Calculated properties

| compound | symmetry | case | theory | remark | E_seg per Ni atom (bulk → relaxed cleavage surface, negative values weaken cohesion) [eV] | relative change in relaxed work of separation with respect to the pure crystal [%] |
|---|---|---|---|---|---|---|
| Ru (ruthenium metal) | P6₃/mmc, hexagonal | cleavage through a sheet of Ni on Ru sites in the (0001) plane, 3.95 Ni atoms/nm² (1 per 4 primitive surface cells), charge-neutral supercell, cleaved between atomic layers 2.13 Å apart | RPBE on rescaled r2SCAN geometries | the same calculation in r2SCAN missed its lab check | -0.54 | -6.9 |